Calculated properties

As measured, SrRuO3 (Pnma) has a Curie-Weiss temperature of 164 K (polycrystal, Curie-Weiss fit). As measured, SrRuO3 (perovskite, Pnma) has a Curie temperature of 165 K. At the r2SCAN level, SrRuO3 [R-3c] shows a T_Curie of 577 K, a magnetic transition temperature from mean-field theory (MFT) of 776 K, a Curie-Weiss temperature θ_CW of 776 K and a magnon bandwidth W of 423 meV. At the r2SCAN level, NaZn2HP2O8 [P-1, #2] shows a band-gap shift per unit pressure of 52.1 meV/GPa, a calculated dE_g/d ln V of -2.30 eV, a calculated volume deformation potential of the minimum direct band gap of -2.35 eV and a bulk modulus under hydrostatic loading of 44.2 GPa. According to r2SCAN, In2Ag5Ca [Immm, #71] has a free-carrier plasma energy without interband screening of 5.98 eV, an unscreened plasma energy (minimum over polarisation directions) of 5.80 eV, a lowest plasmon excitation energy of 8.06 eV, a LSPR quality factor −ε′/ε″ (λ = 633 nm) of 1.8, a fraction of incident sunlight absorbed by an opaque specimen of 23 % and a T_lum (film thickness 10 nm) of 40 %. According to r2SCAN, Zr2AuO2 [I4/mmm, #139] has a partial DOS of Au 5d states at E_F per eV and Au atom of 0.060, a partial DOS of Zr 4d states at E_F per eV and Zr atom of 0.85 and a partial DOS of O 2p states at E_F per eV and O atom of 0.071. According to r2SCAN, Al2AuCa [Cmcm, #63] has a calculated energy band gap of 0.00 eV. At the r2SCAN level, Y2Ni4GaSi3 [P-4m2] shows a density of states at the Fermi energy of 0.54 per eV per atom. According to r2SCAN+rVV10, SrBiSb [P21/m] (remark: metallic, and in good metals electrons carry most of the heat) has a bulk/shear modulus ratio of 1.88, a P-wave velocity V_P of 2.91 km/s, a transverse sound velocity of 1.62 km/s, a Debye velocity of 1.81 km/s, a Debye temperature of 168 K and a κ_L,min of 0.33 W m-1 K-1. At the r2SCAN level, Pd4MgSc3 [I4/mmm, #139] shows a density of states at the Fermi energy of 0.55 per eV per atom.